Computed values

crystal; symmetry; system; method; remark; result
ordered ZrSi0.5Ge0.5; Pmn21, orthorhombic; -; optB88-vdW; doubtful: it includes the strain energy of another functional's geometry; formation energy -0.8 eV per atom
ordered Sn0.25Si1.25Ge0.5C; R3, rhombohedral; Sb at the Ge position (next to 3 Si and 1 Sn), 1 out of 4; GGA-PBEsol; -; substitution energy 1.5 eV